Re(0001) (P63/mmc)/ZrO2(110) (Pca21) interface by r2SCAN+rVV10 (remark: this method failed a lab check: work of separation) → W_sep 1.99 J m⁻²
Si(111) (Fd-3m)/GeSb2Te4(0001) (R-3m) interface by r2SCAN+rVV10 → W_sep 0.81 J m⁻², shortest interfacial contact distance 2.71 Å, interface dipole Δ 0.88 eV
Ra(110) (Im-3m)/InAs(110) (F-43m) interface by r2SCAN+rVV10 (remark: this method failed a lab check: work of separation) → W_sep 1.21 J m⁻²
interface between Hf(0001) and Sn-terminated SrSnO3(010) by r2SCAN+rVV10 (remark: the interface didn't stay intact; this method failed its lab check) → W_sep 4.98 J m⁻², adhesion energy W_ad (capped at twice the metal's surface energy) 4.33 J m⁻², contact angle 0 °